Simulation summary

formula & system & theory & remark & C_Q (e²qQ/h) of ¹⁷O [MHz] \\
\hline
amorphous InGaZnO4 & O atom (bonded to 1 In and 2 Ga; 2.94 Å from the defect) at an O vacancy holding two H (charge 0; as two H on metals; the missing O was bonded to 1 In and 2 Ga; nearest metals Ga at 2.0 Å, Ga at 2.0 Å, In at 2.4 Å, Zn at 2.9 Å and Zn at 3.0 Å) & LAK on r²SCAN geometries & such values missed their lab check; a learned potential made the glass & 5.45 \\